Task: estimate the TASK result for substitutional N on the O site near the a-SiO₂/a-InGaZnO₄ interface, model 2 (1.5 Å into the amorphous InGaZnO4 from interface 1) (remark: one site in one model; shallow levels aren't counted).
Answer: equilibrium charge state for E_F = E_VBM of a-InGaZnO₄ 3 e and equilibrium defect charge in the n-type limit, E_F = E_C of amorphous InGaZnO₄ -1 e